Simulation summary

HSE06 predicts that a neutral platinum monovacancy (site 2 of 2) in rhombohedral Ca4Pt3 (R-3m, no. 166) (28-atom supercell) has a density of electronic states g(E) within roughly 0.4 eV on either side of the Fermi level of 0.342 states/eV per atom. r2SCAN+rVV10 predicts that neutral hydrogen at an interstitial site in tetragonal MoNi8 (I4/mmm, no. 139) (27-atom supercell) has a density of electronic states g(E) within roughly 0.4 eV on either side of the Fermi level of 1.138 states/eV per atom.